DFT results

NbPtAl (F-43m), temperature: 300, bands: hse06, doping: 20
functional: r2SCAN's bands fitted to HSE06's (with spin-orbit coupling)
HSE06+SOC band gap of the bands used (negative for band overlap): 0.50 eV